Calculations on the gas-phase dissociative electron attachment e⁻ + NbOBr → NbBr + O⁻ with r2SCAN-D4//ωB97X-D3(BJ) (remark: not checked against measurements) yield a thermochemical threshold energy at 0 K of 6.04 eV.

Calculations on interstitial H in amorphous In-Ga-Zn oxide (In:Ga:Zn = 1:2:1) (171-atom sample no. 3) with DD-PBE0 (remark: a learned potential made the glass; not checked against measurements) yield a transition level below conduction band (+1/-1, between each charge's most stable site, counting only the hydride at -1) of -0.29 eV and a transition level below conduction band (+1/-1, between each charge's most stable site) of -0.18 eV.

With r2SCAN+rVV10, we obtain for Si-substituted Pca2₁ Hf<sub>0.5</sub>Zr<sub>0.5</sub>O<sub>2</sub>, 6.25% of cation sites ((001) film, -2% biaxial strain, Hf<sub>15</sub>Zr<sub>15</sub>Si<sub>2</sub>O<sub>64</sub> SQS cell, single domain, axis 1 = long axis, axis 3 ∥ P (fluorite reference)) a clamped-ion piezoelectric constant e33 of 0.59 C/m², an internal-strain part of the piezoelectric constant e33 of -1.80 C/m² and a clamped-ion elastic constant C33 of 482 GPa.

With DFT-PBEsol, we obtain for polar orthorhombic (Pca21) HfO2 with Sc on 6.25% of the cation sites and compensating vacancies on 1.56% of the O sites ((001) film at +1% biaxial strain, one quasi-random Hf30Sc2O63 cell, single domain, axis 1 the long one and 3 along the polarization as counted from fluorite) (remark: not checked against measurements) a piezoelectric constant e33 of -1.50 C/m², a piezoelectric constant e31 of -1.86 C/m², a piezoelectric constant e32 of -1.40 C/m², a piezoelectric constant e15 of -0.34 C/m² and a piezoelectric constant e24 of 0.57 C/m².

Calculations on the etch step (*Si)Si(OH)3 + H2O2(g) → *Si(OH) + Si(OH)4(g) (H2O2 breaking the last Si-Si back bond; once the site has reacted with 2 H2O) on (111)-oriented silicon in which every top surface atom carries one H atom (A<sub>cell</sub> = 1.15 nm²) with r2SCAN+rVV10 (remark: its k-points omit Γ, so the gap may be too wide) yield a calculated gap of the thin slab with its surface states (before the step) of 1.50 eV.

Calculations on wurtzite ZnO with Ca on 41.7% of the cation sites (stress-free, one quasi-random Zn28Ca20O48 cell, single domain) with DFT-r2SCAN (remark: the same calculation in r2SCAN+rVV10 missed its lab check; uncertain, as one strain is very soft) yield a piezoelectric constant d33 of 111.4 pm/V, a piezoelectric constant d31 of -42.6 pm/V and a piezoelectric constant d15 of -8.6 pm/V.

With HSE06 ΔSCF on r2SCAN geometries, we obtain for a Ga atom (with a share of the trapped electrons; neighbours O at 1.86, 1.91 and 1.97 Å; nearest metal Ga at 2.44 Å; 1.61 Å from the defect) at an O vacancy holding one H (charge -1; as H on metal; the missing O was bonded to 3 Ga; nearest metals Ga at 1.5 Å, Ga at 1.6 Å, Ga at 2.1 Å, Ga at 2.7 Å and Ga at 3.4 Å) in amorphous In-Ga-Zn oxide (In:Ga:Zn = 1:4:1) (remark: not checked against measurements; a learned potential made the glass; metals trap two of the electrons, and in HSE06 such forms are almost never as stable as charge +1; without the cell's charged background, about 0.2 eV higher per unit of positive charge) a core-level Ga 2p binding-energy shift (relative to its element's mean in the defect-free film) of -1.06 eV.

With harmonic transition-state theory on r2SCAN+rVV10//rev-vdW-DF2, we obtain for CoSi(100), Co/Si-terminated: Si<sub>2</sub>H<sub>6</sub>* → 2 SiH<sub>3</sub>* (remark: the same calculation in rev-vdW-DF2 missed its lab check on barriers; it probably has a faster way to split; the slab's lower magnetic state isn't used) a log10 of the forward rate constant in s⁻¹ (200 °C) of 5.8, a log10 of the forward rate constant in s⁻¹ (300 °C) of 6.9, a log10 of the forward rate constant in s⁻¹ (400 °C) of 7.7, a log10 of the backward rate constant in s⁻¹ (300 °C, per site at unit coverages) of 4.4 and a log10 of the reaction probability per collision from the gas (300 °C) of 0.0.

With ωB97M-V//ωB97X-D3(BJ), we obtain for the gas-phase dissociation GeEtCl2⁺ → GeCl2⁺ + C2H5 (remark: not checked against measurements) a dissociation energy at 0 K of 3.72 eV.

With DFT-r2SCAN, we obtain for t-phase Hf<sub>0.5</sub>Zr<sub>0.5</sub>O<sub>2</sub> (P42/nmc) with 3.12% Sr (cation-site basis) and 1.56% compensating O vacancies (O-site basis) (coherent with the (111) plane of the polar phase at +3% biaxial strain, in its own most stable orientation, one SQS supercell (Zr<sub>16</sub>Hf<sub>15</sub>SrO<sub>63</sub>)) (remark: not checked against measurements; the tetragonal cell is distorted, and is tetragonal only on average) a shortest edge of the pseudocubic cell of 5.136 Å, a middle edge of the pseudocubic cell of 5.176 Å and a longest edge of the pseudocubic cell of 5.253 Å.

With r2SCAN on HSE06 geometries, we obtain for Si on the N site adjacent to interstitial H (Si<sub>N</sub>–H<sub>i</sub>) in beta-Si<sub>3</sub>N<sub>4</sub> (charge +1, spin 1/2, on the N site with 3 Si at a mean 1.74 Å, about Cs symmetry, nucleus: Si with 3 N at 1.72 to 1.75 Å and 1 Si at 2.19 Å, 2.19 Å from the atom with the most spin, mean of 2 alike) (remark: this charge is never the stable one) a net spin on the atom (in its Voronoi cell) of 0.030 electrons.

Calculations on an O atom (bonded to 4 In; 3.61 Å from the defect) at interstitial H (charge -1; as a hydroxyl; nearest metals In at 2.4 Å, In at 2.5 Å, Ga at 2.6 Å, Zn at 2.7 Å and Zn at 2.8 Å) in amorphous InGaZnO_x (In/Ga/Zn molar ratio 3/1/2) with DFT-r2SCAN (remark: not checked against measurements; a learned potential made the glass; metals trap two of the electrons, and in HSE06 such forms are almost never as stable as charge +1; without the cell's charged background, about 0.2 eV higher per unit of positive charge; with the core hole its sign may differ) yield an initial-state O 1s binding-energy shift (relative to its element's mean in the defect-free film) of 0.26 eV and an initial-state O 1s binding-energy shift (relative to the same atom without the defect) of 0.00 eV.